Relaxed structures from a DFT study of B on Al's site at the As core of the 90° Shockley partial in AlAs (F-43m)

They can include metastable forms and reference structures, such as a clean host or a free molecule. Learned potentials proposed many of the starting structures, and made any amorphous part.

The host after the guest has left (288 Al and 288 As atoms), relaxed in r2SCAN:
576
Lattice="19.6482 -19.728 0.0167 22.0094 19.728 -0.0284 0 0 16.0645" pbc="T T T"
Al 22.722 -16.022 0.012
As 10.984 -10.284 0.015
Al 20.303 -9.457 0.004
As 20.348 -6.994 0.004
As 27.236 -6.986 0.008
Al 22.668 -6.159 0.003
Al 29.546 -6.191 0.024
Al 8.624 -6.131 0.011
As 8.545 -3.661 0.015
As 22.792 -3.7 0.004
As 29.604 -3.744 0.029
Al 3.831 -2.865 0.008
Al 18.219 -2.889 -0.002
As 25.427 -0.408 -0.005
Al 1.124 0.413 0.007
As 28.179 2.84 0.009
As 35.47 2.844 -0.011
As 21.187 2.87 -0.002
Al 16.679 3.75 -0.003
Al 23.527 3.709 -0.001
As 30.633 6.09 0.025
As 16.744 6.188 0
As 23.635 6.169 -0.001
Al 32.969 6.947 -0.008
Al 19.05 6.999 -0.004
Al 25.968 6.989 0.005
As 19.071 9.448 -0.004
As 26.005 9.455 -0.004
Al 14.465 10.241 0.013
Al 21.375 10.28 -0.009
Al 28.334 10.274 0.002
As 14.443 12.68 0.043
As 21.338 12.736 -0.018
As 28.315 12.747 -0.013
Al 16.741 13.488 -0.015
Al 23.644 13.565 -0.018
As 3.473 -0.416 0.078
Al 7.996 0.438 0.061
Al 30.58 3.591 0.073
Al 31.918 -3.022 0.189
Al 14.068 0.636 0.164
As 32.421 -0.623 0.714
Al 11.524 0.651 1.53
As 34.754 -0.612 1.728
As 12.261 -3.608 1.869
As 10.959 2.987 1.938
As 16.986 -16.85 2.002
Al 19.293 -16.021 2.014
As 19.176 -13.562 2.013
As 26.063 -13.515 1.994
Al 14.473 -12.784 2.01
Al 21.483 -12.737 2.015
As 14.477 -10.296 2.008
As 21.455 -10.278 2.012
As 28.339 -10.258 1.999
Al 16.814 -9.467 2.013
Al 30.656 -9.503 2.008
Al 9.827 -9.418 2.025
Al 23.76 -9.441 2.014
As 30.653 -7.078 2.014
As 16.862 -6.992 2.017
As 23.795 -6.986 2.012
As 9.845 -6.919 2.017
Al 19.202 -6.175 2.013
Al 26.105 -6.167 2.01
Al 12.195 -6.102 1.953
As 5.056 -3.668 2.022
As 19.331 -3.71 2.019
As 26.196 -3.712 2.007
Al 35.167 -3.034 1.988
Al 14.687 -2.861 1.979
Al 21.674 -2.868 2.011
Al 28.507 -2.912 2.02
As 28.764 -0.452 1.956
As 15.189 -0.43 2.046
As 21.966 -0.414 2.016
Al 17.509 0.416 2.006
Al 24.307 0.436 1.988
Al 39.383 0.427 1.972
As 4.229 2.872 1.999
As 17.751 2.866 2.004
As 24.665 2.883 2.015
Al 34.187 3.573 1.995
Al 20.068 3.704 2.007
Al 27.04 3.686 2.016
Al 6.479 3.77 1.972
Al 13.234 3.831 2
As 34.14 6.075 1.991
As 20.176 6.16 2.005
As 27.127 6.157 2.017
As 13.294 6.253 2.004
Al 8.703 7.037 1.96
Al 15.61 7 2.009
Al 22.491 6.998 2.006
Al 29.479 6.95 2.033
As 15.621 9.436 2.015
As 29.514 9.442 2.011
As 22.529 9.459 2.001
Al 17.921 10.254 2.006
Al 24.846 10.29 2.002
As 17.889 12.701 2.001
As 24.826 12.755 1.993
Al 20.178 13.546 1.992
Al 27.144 13.592 1.997
As 20.072 16 1.978
Al 22.354 16.845 1.979
As 22.053 19.301 1.996
Al 32.951 -6.303 2.099
Al 7.374 -2.794 2.055
Al 4.672 0.431 2.055
As 31.744 2.772 2.122
As 32.912 -3.877 2.219
As 7.071 -0.339 2.181
Al 31.015 0.403 2.424
As 11.82 -0.419 3.736
Al 35.77 0.41 3.82
Al 11.188 -2.81 3.933
As 38.16 -0.422 3.906
Al 27.691 0.411 3.941
As 20.453 -16.854 4.024
Al 22.746 -16.022 4.032
As 15.679 -13.575 4.015
As 22.632 -13.567 4.024
Al 18.004 -12.75 4.019
Al 24.923 -12.731 4.02
As 10.991 -10.281 4.026
As 17.984 -10.285 4.018
As 24.888 -10.283 4.02
Al 20.305 -9.461 4.02
Al 27.189 -9.477 4.012
Al 13.32 -9.427 4.01
As 20.35 -6.999 4.019
As 27.191 -7.044 4.019
As 13.346 -6.93 3.993
Al 29.509 -6.326 4.021
Al 22.667 -6.162 4.019
Al 15.704 -6.145 4.021
Al 8.689 -6.027 4.029
As 29.492 -3.913 4.009
As 36.31 -3.772 4.015
As 15.805 -3.667 4.028
As 22.789 -3.703 4.019
As 8.72 -3.504 4.037
Al 3.82 -2.872 4.023
Al 18.192 -2.873 4.025
Al 25.11 -2.872 4.014
As 3.506 -0.416 4.035
As 25.377 -0.416 4.009
Al 1.17 0.423 4.01
Al 14.091 0.428 4.046
Al 20.877 0.422 4.04
As 28.197 2.843 4.042
As 14.326 2.884 3.978
As 21.184 2.873 4.021
As 35.458 2.854 3.977
As 7.554 3.017 4.008
Al 16.633 3.7 4.008
Al 23.521 3.715 4.017
Al 37.8 3.688 3.974
Al 9.834 3.825 3.979
As 16.727 6.149 4.013
As 23.639 6.178 4.016
As 9.852 6.258 3.964
Al 12.151 7.041 4.01
Al 19.036 6.975 4.013
Al 25.972 7.006 4.017
Al 32.985 6.95 4.004
As 19.066 9.426 4.009
As 12.155 9.468 4.016
As 26.023 9.478 4.01
Al 14.477 10.211 4.033
Al 21.369 10.269 4.01
Al 28.355 10.317 4.009
As 21.337 12.726 4
As 28.367 12.806 4
Al 16.741 13.503 4.012
Al 23.641 13.558 4
As 23.531 16.016 3.989
Al 18.907 16.852 3.968
As 18.523 -0.421 4.063
Al 30.616 3.62 4.119
As 30.64 6.109 4.063
As 14.469 12.637 4.062
Al 31.714 -3.048 4.211
Al 8.048 0.624 4.283
As 31.175 -0.631 4.73
Al 10.37 0.649 5.381
As 28.896 -0.608 5.816
As 34.862 -0.475 5.849
Al 39.325 0.411 5.94
As 10.972 2.968 5.944
As 16.962 -16.861 6.018
Al 19.279 -16.034 6.031
As 19.166 -13.572 6.031
As 26.062 -13.513 6.046
Al 14.515 -12.74 6.027
Al 21.476 -12.746 6.034
As 14.497 -10.265 6.016
As 21.448 -10.286 6.031
As 28.341 -10.258 6.024
Al 16.831 -9.453 6.026
Al 23.752 -9.452 6.026
Al 30.653 -9.483 6.045
Al 9.829 -9.413 6.032
As 16.876 -6.985 6.02
As 23.783 -6.999 6.03
As 9.847 -6.916 6.033
Al 19.214 -6.17 6.028
Al 26.095 -6.2 6.031
Al 12.196 -6.094 6.02
As 26.167 -3.751 6.031
As 5.031 -3.701 6.024
As 19.347 -3.708 6.024
As 12.257 -3.597 6.022
Al 28.482 -3.029 6.012
Al 21.691 -2.868 6.033
Al 35.153 -2.94 6.001
Al 7.338 -2.82 6.033
As 22.01 -0.417 6.036
Al 24.342 0.44 6.033
As 4.221 2.878 6.036
As 17.732 2.864 6.025
As 24.662 2.889 6.028
Al 20.059 3.698 6.029
Al 27.022 3.704 6.023
Al 34.279 3.69 6.021
Al 6.48 3.771 6.041
Al 13.246 3.772 5.97
As 13.289 6.208 6.005
As 20.17 6.156 6.025
As 27.124 6.171 6.027
As 34.196 6.159 6.008
Al 8.707 7.033 5.988
Al 15.602 6.979 6.021
Al 22.488 6.991 6.025
Al 29.466 6.99 6.041
As 15.623 9.413 6.035
As 22.525 9.451 6.019
As 29.509 9.47 6.022
Al 17.923 10.24 6.016
Al 24.844 10.277 6.019
As 17.899 12.685 6.006
As 24.816 12.739 6.009
Al 20.179 13.555 6.003
Al 27.134 13.568 6.006
As 20.068 16.014 5.979
Al 22.353 16.855 5.992
As 22.04 19.313 5.972
As 30.651 -7.052 6.052
Al 32.962 -6.302 6.076
As 32.936 -3.87 6.124
Al 14.666 -2.84 6.061
As 6.815 -0.41 6.142
Al 4.521 0.422 6.089
Al 17.398 0.42 6.077
As 31.944 2.834 6.124
As 15.002 -0.38 6.157
Al 32.631 0.446 6.349
As 10.361 -0.389 7.7
Al 36.007 0.417 7.811
Al 10.871 -2.817 7.948
As 20.428 -16.859 8.048
As 15.682 -13.573 8.039
As 22.628 -13.561 8.045
Al 18.004 -12.748 8.044
Al 24.912 -12.689 8.039
As 10.99 -10.265 8.043
As 17.984 -10.279 8.039
As 24.899 -10.243 8.038
Al 13.33 -9.451 8.03
Al 20.306 -9.456 8.041
Al 27.207 -9.434 8.031
As 13.376 -6.97 8.009
As 20.354 -6.99 8.04
As 27.236 -6.986 8.041
Al 15.726 -6.17 8.034
Al 22.676 -6.156 8.043
Al 8.625 -6.13 8.045
As 36.319 -3.806 7.979
As 8.545 -3.66 8.05
As 15.86 -3.704 8.03
As 22.813 -3.692 8.043
Al 3.83 -2.864 8.042
Al 18.227 -2.884 8.04
Al 25.147 -2.858 8.048
As 18.579 -0.436 8.035
As 25.56 -0.41 7.976
As 38.304 -0.435 7.982
Al 20.914 0.419 8.042
Al 27.954 0.421 7.978
As 35.469 2.841 8.019
As 7.633 2.896 8.024
As 21.191 2.872 8.036
As 28.23 2.868 8.004
As 14.35 3.033 8.021
Al 23.53 3.711 8.042
Al 37.801 3.686 8.02
Al 9.868 3.807 7.95
Al 16.677 3.753 8.034
As 30.641 6.137 8.037
As 9.853 6.239 7.992
As 16.741 6.19 8.037
As 23.636 6.17 8.036
Al 12.156 7.017 8.016
Al 19.048 7.001 8.033
Al 25.971 6.985 8.042
Al 32.983 6.972 8.013
As 12.156 9.449 8.031
As 19.069 9.45 8.033
As 26.007 9.452 8.031
Al 14.472 10.213 8.041
Al 21.374 10.283 8.025
Al 28.334 10.276 8.038
As 21.337 12.739 8.016
As 28.315 12.748 8.023
Al 16.745 13.481 8.007
Al 23.643 13.567 8.016
As 23.536 16.024 8.003
Al 18.916 16.831 7.993
Al 22.721 -16.022 8.053
Al 29.549 -6.2 8.058
As 29.609 -3.743 8.054
As 3.467 -0.416 8.111
Al 1.115 0.413 8.053
Al 7.997 0.438 8.098
Al 30.62 3.657 8.071
As 14.459 12.643 8.061
Al 31.937 -3.045 8.179
Al 14.065 0.637 8.2
As 32.489 -0.645 8.552
As 34.762 -0.655 9.601
Al 11.523 0.652 9.565
As 12.261 -3.607 9.902
As 16.958 -16.897 10.048
As 26.064 -13.51 10.031
As 14.481 -10.3 10.044
As 21.456 -10.28 10.048
As 28.338 -10.249 10.037
As 23.81 -6.979 10.049
Al 12.195 -6.1 9.988
Al 35.19 -3.067 10.003
Al 14.687 -2.859 10.012
As 22.051 -0.413 10.04
Al 17.508 0.42 10.04
Al 24.432 0.419 10.028
As 4.23 2.873 10.036
As 17.752 2.871 10.039
As 24.695 2.875 10.038
As 10.959 2.988 9.972
Al 34.147 3.603 10.019
Al 20.07 3.708 10.042
Al 6.48 3.774 10.007
Al 13.233 3.832 10.034
As 27.142 6.141 10.043
As 34.136 6.097 10.011
As 20.176 6.164 10.04
As 13.294 6.254 10.04
Al 8.703 7.045 9.997
Al 15.61 7.003 10.047
Al 22.492 7 10.042
As 29.516 9.439 10.045
As 22.528 9.461 10.035
Al 17.917 10.264 10.04
Al 24.847 10.289 10.036
As 17.88 12.711 10.037
As 24.823 12.754 10.027
Al 20.17 13.555 10.023
Al 27.142 13.591 10.032
As 20.059 16.002 10.01
Al 22.34 16.848 10.009
As 22.016 19.297 10.017
Al 19.26 -16.041 10.06
As 19.164 -13.577 10.051
Al 14.472 -12.792 10.051
Al 21.473 -12.742 10.053
Al 16.815 -9.47 10.05
Al 30.648 -9.48 10.052
Al 9.829 -9.419 10.06
Al 23.763 -9.435 10.051
As 16.869 -6.993 10.052
As 30.645 -7.05 10.065
As 9.845 -6.92 10.051
Al 32.962 -6.34 10.106
Al 19.209 -6.173 10.051
Al 26.122 -6.15 10.052
As 5.052 -3.67 10.056
As 19.351 -3.706 10.055
As 26.243 -3.694 10.057
Al 21.7 -2.862 10.053
Al 28.566 -2.886 10.079
Al 7.371 -2.795 10.089
As 15.189 -0.428 10.079
As 28.862 -0.431 10.053
Al 4.666 0.43 10.091
Al 39.301 0.358 10.092
As 31.727 2.827 10.098
Al 27.071 3.664 10.058
Al 29.489 6.947 10.072
As 15.619 9.438 10.057
As 32.952 -3.935 10.174
As 7.067 -0.339 10.215
Al 31.144 0.428 10.273
As 11.818 -0.42 11.769
Al 34.683 0.33 11.869
As 15.631 -13.668 12.049
Al 13.318 -9.432 12.043
Al 27.21 -9.428 12.048
As 13.346 -6.934 12.025
Al 11.185 -2.81 11.965
As 38.01 -0.44 11.97
Al 1.144 0.406 12.037
Al 20.904 0.419 12.049
As 35.29 2.756 12.009
As 14.327 2.884 12.009
As 21.196 2.871 12.045
As 7.558 3.019 12.04
Al 37.7 3.554 12.01
Al 16.632 3.705 12.042
Al 23.54 3.705 12.046
Al 9.836 3.829 12.012
As 23.647 6.171 12.043
As 9.854 6.262 11.997
Al 32.981 6.942 12.042
Al 19.034 6.981 12.046
Al 25.982 6.995 12.045
Al 12.151 7.05 12.042
As 19.062 9.433 12.043
As 12.155 9.478 12.049
As 26.026 9.47 12.039
Al 21.366 10.274 12.042
Al 28.358 10.308 12.046
As 21.329 12.73 12.032
As 28.367 12.8 12.034
Al 16.73 13.531 12.047
Al 23.634 13.56 12.031
As 23.52 16.015 12.02
Al 18.923 16.921 12.006
As 20.447 -16.864 12.056
Al 22.738 -16.021 12.064
As 22.636 -13.561 12.057
Al 17.96 -12.797 12.054
Al 24.928 -12.713 12.054
As 10.991 -10.287 12.061
As 17.969 -10.318 12.052
As 24.908 -10.258 12.054
Al 20.293 -9.475 12.054
As 20.355 -7.008 12.053
As 27.242 -6.98 12.058
Al 22.675 -6.158 12.056
Al 29.551 -6.175 12.071
Al 15.704 -6.146 12.053
Al 8.688 -6.031 12.063
As 15.807 -3.668 12.058
As 22.82 -3.7 12.056
As 29.621 -3.73 12.095
As 36.319 -3.75 12.06
As 8.718 -3.507 12.069
Al 3.809 -2.872 12.055
Al 18.195 -2.872 12.052
Al 25.152 -2.855 12.074
Al 31.922 -2.92 12.147
As 3.491 -0.417 12.064
As 18.541 -0.421 12.082
As 25.498 -0.411 12.062
Al 14.088 0.429 12.077
As 28.209 2.833 12.087
As 30.646 6.088 12.098
As 16.726 6.155 12.05
Al 14.474 10.229 12.072
As 14.46 12.655 12.104
As 32.252 -0.486 12.178
Al 27.881 0.364 12.182
Al 30.61 3.589 12.162
Al 8.048 0.625 12.314
Al 10.369 0.65 13.412
Al 39.285 0.349 13.894
As 16.936 -16.904 14.044
As 14.488 -10.288 14.045
As 16.871 -6.996 14.048
As 19.343 -3.714 14.049
Al 24.345 0.426 14.044
As 10.974 2.969 13.975
Al 13.248 3.773 14
As 13.291 6.209 14.034
Al 8.709 7.043 14.017
As 22.525 9.449 14.047
Al 17.919 10.251 14.05
Al 24.844 10.275 14.047
As 17.889 12.695 14.041
As 24.814 12.738 14.037
Al 20.172 13.559 14.039
Al 27.131 13.567 14.037
As 20.06 16.009 14.016
Al 22.342 16.855 14.027
As 22.032 19.308 14.014
Al 19.247 -16.051 14.051
As 19.157 -13.585 14.06
As 26.065 -13.507 14.075
Al 14.492 -12.772 14.051
Al 21.468 -12.748 14.061
As 21.452 -10.285 14.062
As 28.345 -10.245 14.054
Al 16.82 -9.467 14.053
Al 30.652 -9.458 14.07
Al 9.829 -9.423 14.068
Al 23.758 -9.438 14.057
As 23.806 -6.982 14.063
As 30.652 -7.025 14.08
As 9.846 -6.924 14.066
Al 19.209 -6.176 14.055
Al 32.952 -6.249 14.115
Al 12.193 -6.097 14.05
Al 26.119 -6.15 14.065
As 5.028 -3.702 14.053
As 26.247 -3.704 14.076
As 12.255 -3.599 14.052
Al 21.687 -2.871 14.054
Al 35.165 -2.925 14.07
Al 7.335 -2.821 14.063
Al 14.664 -2.841 14.089
Al 28.545 -2.798 14.09
As 34.896 -0.484 14.121
As 22.007 -0.421 14.051
As 29.121 -0.446 14.111
Al 4.516 0.421 14.114
Al 17.401 0.419 14.094
As 4.224 2.878 14.063
As 17.736 2.863 14.053
As 24.67 2.881 14.059
Al 34.199 3.649 14.059
Al 20.064 3.696 14.052
Al 27.035 3.7 14.07
Al 6.481 3.775 14.07
As 34.17 6.129 14.053
As 20.172 6.155 14.052
As 27.126 6.168 14.061
Al 15.601 6.99 14.056
Al 22.492 6.989 14.051
Al 29.474 6.965 14.082
As 15.618 9.428 14.075
As 29.511 9.452 14.058
As 32.931 -3.817 14.175
As 6.812 -0.41 14.17
As 15.005 -0.381 14.183
As 31.88 2.765 14.193
Al 32.488 0.339 14.44
As 10.36 -0.39 15.731
Al 27.795 0.377 15.939
As 13.371 -6.978 16.038
As 36.315 -3.804 16.049
Al 10.87 -2.818 15.978
As 38.342 -0.437 16.024
Al 36.05 0.426 15.982
Al 37.797 3.692 16.032
Al 9.869 3.808 15.98
As 9.855 6.24 16.019
Al 12.159 7.018 16.041
As 12.159 9.449 16.048
As 23.538 16.022 16.034
Al 18.916 16.829 16.035
As 20.43 -16.86 16.064
As 15.68 -13.57 16.066
As 22.63 -13.561 16.071
Al 18.002 -12.747 16.069
Al 24.913 -12.689 16.067
As 17.981 -10.28 16.067
As 24.9 -10.242 16.067
Al 13.322 -9.461 16.057
Al 27.207 -9.432 16.061
Al 15.721 -6.175 16.06
As 15.853 -3.709 16.058
Al 25.116 -2.854 16.057
As 18.565 -0.44 16.056
Al 20.894 0.419 16.052
As 7.634 2.896 16.053
As 14.352 3.032 16.051
